Co2Ni2Pd (R-3m, #166) was studied in GGA-PBEsol, where its calculated band gap equals 0.0 eV.